First-principles data

HfO2 in Pca2_1, substitutional Co on the Hf site by DFT-r2SCAN (remark: this charge state isn't settled) => distance between Co and its nearest neighbor O in the -5 charge state 1.88 Å, off-centre displacement of the Co atom at charge -5 1.33 Å
O migration toward the interior of iridium at its stepped (211) surface, weakest-bound atom of a 15.1 atoms/nm² O adlayer (11 per supercell), from its preferred adsorption site to its preferred subsurface site in the top 2.15 Å, others still adsorbed by rev-vdW-DF2 + harmonic transition-state theory (remark: not checked against measurements) => rate constant at 200 °C expressed as log₁₀(k/s⁻¹) -12.3, rate constant at 300 °C expressed as log₁₀(k/s⁻¹) -7.9, rate constant at 400 °C expressed as log₁₀(k/s⁻¹) -4.8
hexagonal La2O3 in P-3m1, substitutional Hf on the La site, M_tot = 1 μ_B at q = 0, M_tot = 0 μ_B at q = -1, metastable state at q = 0 by DD-r²SCAN (remark: one charge is never the lowest (negative U); such values missed their lab check) => E_opt (vertical), electron photoionization to the conduction band from charge -1 1.49 eV
Si_Mg-doped MgZnO2 (Pmc21) at 12.5% site fraction, 2.6×10²¹ Si/cm³, ordered alloy, neutral dopants in a periodic supercell, undoped r2SCAN lattice parameters, without SOC by DFT-r2SCAN (remark: not checked against measurements; the Fermi level is uncertain) => height of the Fermi level above the conduction band bottom 2.080 eV